Crystal  Symmetry  Functional  F_vib(50 K) [meV atom⁻¹]  F_vib(100 K) [meV atom⁻¹]  F_vib(200 K) [meV atom⁻¹]  F_vib(298 K) [meV atom⁻¹]  F_vib(600 K) [meV atom⁻¹]  F_vib(1000 K) [meV atom⁻¹]
YVF5  C2/c  r2SCAN+U  49  46  33  11  -96  -295